When SiH2 on Si-terminated hexagonal MoSi2(10-11) is calculated with rev-vdW-DF2 (remark: some starts fell apart, so it may be short-lived), the d_min(Si_ads-Si_surf) is 2.47 Å, the shortest Si–Mo bond length between adsorbate and surface is 2.50 Å, the shortest H–Mo bond length between adsorbate and surface is 1.80 Å and the max. Si-H bond length (adsorbate) is 1.86 Å. We ran rev-vdW-DF2 on SiH3SiH adsorbed on Si-terminated ZrSi2(021) (axes c < a < b) (remark: a bond is so stretched that an adsorbate may be little more than its pieces) and found that its d_min(Si_ads-Si_surf) is 2.38 Å, its shortest Si–Zr bond length between adsorbate and surface is 2.93 Å, its shortest H–Zr bond length between adsorbate and surface is 2.12 Å and its max. Si-H bond length (adsorbate) is 1.61 Å. When the SiCl2SiCl3 adsorbate on the silicon-terminated (111) face of C54-structured TiSi2 already covered by 8.8 additional silicon atoms per square nanometer (A = 1.36 nm²) is calculated with rev-vdW-DF2, the d_min(Si_ads-Si_surf) is 2.34 Å, the max. Cl-Si bond length (adsorbate) is 2.07 Å and the length of the Si–Si bond in the adsorbed state is 2.35 Å.